Crystal  Symmetry  Method  Volume [Å³/atom]
Co₂NiRh  I-4m2  r2SCAN meta-GGA  12
CoInCr₄Se₈  F-43m  r2SCAN meta-GGA  22